First-principles data

formula  case  functional  remark  removal energy (at the easiest site found, with any ligands taken from the surface) [eV]
Si(110), with one H on each top Si atom, after replacing 4.8 H per nm² by Br  removal of one surface atom as SiBr2(g), 1.25 nm² cell  rev-vdW-DF2//r2SCAN+rVV10  not checked against measurements; an upper bound  4.64